Simulation summary

Compound	Symmetry	Theory	Calculated VBM–CBM gap [eV]	observed
SiO2	No. 46	rSCAN	6.43	SiO2 (amorphous, fused silica): band gap = 8.9 eV